Calculated properties

formula & case & method & remark & result \\
\hline
gas-phase reaction Mg(OiPr)2 → Mg(OH)(OiPr) + propene & - & ωB97M-V//PBE0-D3(BJ) & not checked against measurements & one-step enthalpic barrier at 298 K 259.0 kJ/mol; Δ‡G (one step, 298 K, 1 bar) 259 kJ/mol; Δ‡G (one step, 500 K, 1 bar) 259 kJ/mol; Δ‡G (one step, 700 K, 1 bar) 258 kJ/mol \\
gas-phase reaction Ta(NMe2)5 + H2S → Ta(NMe2)4(SH) + HNMe2 & - & PBE0-D3(BJ) & not checked against measurements; the barrier from the reactants' complex may be much higher & ΔH^‡ at 298 K for one step, referenced to isolated reactants 4.5 kJ/mol; activation entropy at 298 K and 1 bar for a single step, relative to separated reactants -171 J/(mol K) \\
gas-phase reaction SiH2I2 + NH3 → SiHI2(NH2) + H2 & - & PBE0-D3(BJ) & not checked against measurements; the barrier from the reactants' complex may be much higher & ΔH^‡ at 298 K for one step, referenced to isolated reactants 128.1 kJ/mol; activation entropy at 298 K and 1 bar for a single step, relative to separated reactants -142 J/(mol K) \\
the gas-phase oxidative addition Mo(CH2CHCH2)Cp(CO) + CH3CH2I → Mo(CH2CHCH2)(C2H5)CpI(CO) & - & r2SCAN-D4//ωB97X-D3(BJ) & the same calculation in ωB97M-V missed its lab check on activation energies; backside and radical paths weren't searched & singlet TS enthalpy relative to isolated reactants (T = 298 K) 38.1 kJ/mol \\
gas-phase reaction TaCl4(NEtMe) → TaHCl4 + MeN=CHMe & - & r2SCAN-D4//PBE0-D3(BJ) & not checked against measurements; the saddle lies below the separated products & one-step enthalpic barrier at 298 K 152.3 kJ/mol \\
gas-phase reaction Co(MeCp)(cod) + NH3 → Co(NH2)(cod) + MeCpH & cod: 1,5-cyclooctadiene & ωB97M(2)//PBE0-D3(BJ) & not checked against measurements; the saddle lies below the separated products; far from the other functionals; the products need a change of spin; the barrier from the reactants' complex may be much higher & ΔH^‡ at 298 K for one step, referenced to isolated reactants 269.3 kJ/mol \\
gas-phase abstraction reaction of H atoms with SiH$_3$N(CH$_3$)$_2$ to give SiH$_2$N(CH$_3$)$_2$ and H$_2$ & - & CCSD(T)//ωB97X-D3(BJ) & the same calculation in ωB97M-V missed its lab check on activation energies & activation enthalpy at 298 K relative to the separated reactants on the doublet surface 10.1 kJ/mol \\
the gas-phase abstraction NbI5 + CH3 → NbI4 + CH3I & - & ωB97M-V//ωB97X-D3(BJ) & this method missed its lab check on activation energies & activation enthalpy at 298 K relative to the separated reactants on the doublet surface -1.0 kJ/mol \\
the gas-phase reaction Hf(CH3O)3Cp + SiH3NHSiH3 → Hf(N(SiH3)2)(CH3O)2Cp + CH3OH & second reactant: a molecular model of an imide bridge; surface modeled: silicon nitride & PBE0-D3(BJ)//ωB97X-D3(BJ) & not checked against measurements; the saddle lies below the separated products & singlet TS enthalpy relative to isolated reactants (T = 298 K) 15.8 kJ/mol \\
gas-phase reaction Al(N(CH3)2)2(EtCp) → AlH(N(CH3)2)(EtCp) + CH3NCH2 & - & CCSD(T)//PBE0-D3(BJ) & the same calculation in ωB97M-V missed its lab check on main-group barriers & enthalpy barrier at 298 K for one step 179.8 kJ/mol \\
gas-phase reaction Mo(NtBu)2H(StBu) → Mo(NtBu)2 + tBuSH & - & ωB97M-V//PBE0-D3(BJ) & not checked against measurements; the saddle lies below the separated products; spin-contaminated; the products need a change of spin & one-step enthalpic barrier at 298 K 189.5 kJ/mol; Δ‡G (one step, 298 K, 1 bar) 184 kJ/mol; Δ‡G (one step, 500 K, 1 bar) 182 kJ/mol; Δ‡G (one step, 700 K, 1 bar) 180 kJ/mol \\
gas-phase reaction InH2(NEt2) → InH + HNEt2 & - & ωB97M(2)//PBE0-D3(BJ) & not checked against measurements & one-step enthalpic barrier at 298 K 196.3 kJ/mol \\
reaction TaBr$_5$(g) + SiH$_4$(g) → Ta(SiH$_3$)Br$_4$(g) + HBr(g) & - & ωB97M-V//ωB97X-D3(BJ) & not checked against measurements & singlet TS enthalpy relative to isolated reactants (T = 298 K) 132.5 kJ/mol \\
reaction YCl$_3$(g) + SiH$_4$(g) → Y(SiH$_3$)Cl$_2$(g) + HCl(g) & - & PBE0-D3(BJ)//ωB97X-D3(BJ) & not checked against measurements; the saddle lies below the separated products & singlet TS enthalpy relative to isolated reactants (T = 298 K) 141.8 kJ/mol \\
reaction of HfI$_4$ with HCl to form HfClI$_3$ and HI in the gas phase & - & ωB97M-V//ωB97X-D3(BJ) & this method missed its lab check on activation energies & singlet TS enthalpy relative to isolated reactants (T = 298 K) 27.3 kJ/mol \\
homogeneous gas reaction in which TiF$_4$ and Si$_2$H$_6$ swap ligands to yield TiHF$_3$ and SiH$_3$SiH$_2$F & - & ωB97M-V//ωB97X-D3(BJ) & not checked against measurements & singlet TS enthalpy relative to isolated reactants (T = 298 K) 107.5 kJ/mol \\